DFT results

- cubic YCoSn (space group F-43m): r2SCAN meta-GGA (remark: the magnetic order is undecided) largest atom-resolved magnetic moment 1.78 Bohr magnetons, spontaneous magnetization 0.31 T, magnitude of the spin polarization at the Fermi level 33 %, energy of the lowest non-ferromagnetic order relative to the ferromagnetic state 2 meV per magnetic atom
- UTa4N5 (space group P63/mmc): r2SCAN meta-GGA ρ_calc 15.16 g cm⁻³, decomposition energy (negative if stable) 74 meV atom⁻¹, E_coh 7.46 eV/atom, total density of states (TDOS) at EF 0.39 per eV per atom
- NaHF(BF4) (space group Pc): r2SCAN meta-GGA formation energy -2.78 eV/atom
- hexagonal NaCu4Te3 (space group P-6m2): r2SCAN meta-GGA formation energy -0.27 eV/atom
- cubic Na2WO4: DFT (PBE) ρ_calc 4.95 g cm⁻³, E_coh 5.47 eV/atom
- cubic Lu3CdN (space group Pm-3m): r2SCAN meta-GGA bulk modulus B0 100 GPa
- orthorhombic UNpO2F4 (space group Pmc2_1): r²SCAN+rVV10 largest atom-resolved magnetic moment 2.70 Bohr magnetons, spontaneous magnetization 0.61 T, energy of the lowest non-ferromagnetic order relative to the ferromagnetic state 4 meV per magnetic atom
- cubic PbNi2F6 (space group Fm-3m): r²SCAN+U magnetic moment per atom 0.00 Bohr magnetons per atom
- trigonal SrCaMgP2 (space group P3m1): r²SCANh theoretical band-gap energy 2.44 eV
- trigonal NaAl(CO3)2 (space group P-31c): r2SCAN meta-GGA modulus of rigidity (G) 48 GPa, Young's modulus (Y) 119 GPa
- orthorhombic TlTaWO6 (space group Ima2): HSE06 hybrid DFT theoretical min. direct gap 4.79 eV, ρ_calc 7.82 g cm⁻³, decomposition energy (negative if stable) -34 meV atom⁻¹
- orthorhombic PbThF6 (space group Pmma): r²SCAN+rVV10 formation energy -3.78 eV/atom